formula	space group	case	theory	remark	result
orthorhombic ordered PtGe$_{0.5}$Si$_{0.5}$(100) surface	#31	3.7 Å film	LDA	-	density of electronic states g(E) within roughly 0.2 eV on either side of the Fermi level 0.540 states/eV per atom
1T-chromium ditelluride	#164	-	PBEsol	-	density of electronic states g(E) within roughly 0.2 eV on either side of the Fermi level 0.504 states/eV per atom; average Fermi velocity 5.231 10⁵ m/s; spin polarisation of the electronic states near the Fermi level 48.58 %; maximum atom-resolved spin moment 2.664 μB
(11-20)-oriented rhombohedral AlAuNi₂Sb₂ surface	R3m	8.3 Å film	PBEsol	doubtful	density of electronic states g(E) within roughly 0.2 eV on either side of the Fermi level 0.577 states/eV per atom
CsCl-type LuAu(110) surface	-	14.8 Å film	PBEsol	doubtful	density of electronic states g(E) within roughly 0.2 eV on either side of the Fermi level 0.666 states/eV per atom
Sc2Ni2Sn	P4/mbm	(100) surface, 7.1 Å film	r2SCAN	-	density of electronic states g(E) within roughly 0.2 eV on either side of the Fermi level 0.657 states/eV per atom
FeB-type HfSi	Pnma	(010) surface, 5.7 Å film	PBE	-	density of electronic states g(E) within roughly 0.2 eV on either side of the Fermi level 0.386 states/eV per atom
LiCd	-	(111)-oriented film, about 8 Å thick, with Zn for the outermost Cd	PBE+D3(BJ)	-	density of electronic states g(E) within roughly 0.2 eV on either side of the Fermi level 0.473 states/eV per atom
orthorhombic TiTaAgAl$_3$(010) surface	#38	4.0 Å film	PBE	-	density of electronic states g(E) within roughly 0.2 eV on either side of the Fermi level 1.100 states/eV per atom
B1 vanadium carbide	-	-	revPBE	-	density of electronic states g(E) within roughly 0.2 eV on either side of the Fermi level 0.548 states/eV per atom; average Fermi velocity 4.763 10⁵ m/s
orthorhombic WMo$_2$(010) surface	#69	4.4 Å film	PBEsol	-	density of electronic states g(E) within roughly 0.2 eV on either side of the Fermi level 1.030 states/eV per atom
rhombohedral TaSTe	#160	atomically thin sheet, 1 layer	LDA	-	density of electronic states g(E) within roughly 0.2 eV on either side of the Fermi level 1.012 states/eV per atom
rhombohedral BiInAsSb(11$\bar{2}$0) surface	#160	8.2 Å film	LDA	-	density of electronic states g(E) within roughly 0.2 eV on either side of the Fermi level 0.377 states/eV per atom